{"compound": "CuCr4GeS8", "space_group": "F-43m", "method": "DFT-r2SCAN", "interband contribution to ε2 at 3 eV": 8.0, "interband contribution to ε2 at 5 eV": 6.8}